1. β-As2Te3 [R-3m]: HSE06+D3 calculated direct gap E_g^dir 0.28 eV, calculated E_g (with SOC) 0.00 eV, ρ 6.82 g cm⁻³, decomposition energy ΔE_d (compound minus competing phases) 10 meV atom⁻¹; vs measured: As2Te3 (C2/m): band gap = 1.0 eV (298 K); As2Te3 (monoclinic, C2/m): density = 6.25 g/cm³
2. tetragonal ordered BeSn0.5Ge0.5P2 [I-4], Ga dopant on a Ge site: a hydrogen-like model (on r²SCAN's band mass) (remark: a hydrogen-like estimate) E_A − E_V 0.04 eV, ionisation energy of the defect's deepest level with respect to the closer band edge 0.04 eV
3. ScNi2Ge3 [I4/mmm]: r2SCAN formation energy -0.34 eV atom⁻¹
4. tetragonal B2C2Mg [I4/mcm]: HSE06 total magnetic moment per atom 0.00 μB per atom
5. MgZrN2 [I41/amd]: the study of doping limits (r²SCAN, against HSE06's band edges) n-type pinning energy below the CBM -0.59 eV, p-type doping limit relative to the valence band maximum 1.24 eV
6. monoclinic O13Rb2Ti6 [C2/m]: HSE06 calculated bandgap energy 4.36 eV
7. Ba2HfTiO6 [Fm-3m], no spin: r²SCANh formation energy -3.55 eV atom⁻¹
8. hexagonal RhRu [P-6m2]: r2SCAN bulk elastic modulus 313 GPa